NiCa2Cl2 [P-3m1] by r2SCAN+rVV10 => atomic volume 25.2 A^3/atom
Ta2HfC3 [P-3m1] by r2SCAN => atomic volume 11.5 A^3/atom
Ta2HfBi2Sr2O12 [Pc] by r2SCAN+rVV10 => atomic volume 13.6 A^3/atom
ordered Sc2AgGa0.5Al0.5 [P4/mmm] by r2SCAN => atomic volume 19.7 A^3/atom
TlScO2 [R-3m] by r2SCAN+rVV10 => atomic volume 15.2 A^3/atom
Sr8MgGe4Ta3O24 [Pm-3m] by r2SCAN => atomic volume 11.9 A^3/atom
Rh2ZrMg [P4/mmm] by r2SCAN => atomic volume 16.3 A^3/atom
GaZr2C MAX phase by r2SCAN => atomic volume 17.0 A^3/atom
Ti7ScNiLu15O40 [P1] by r2SCAN => atomic volume 13.8 A^3/atom
Cu4MgSc3 [Im-3m] by r2SCAN => atomic volume 16.6 A^3/atom
In2GaAs3 [Imm2] by r2SCAN => atomic volume 26.5 A^3/atom
ordered Mg4.5Zn1.5As2Te3 [P3m1] by r2SCAN+rVV10 => atomic volume 22.9 A^3/atom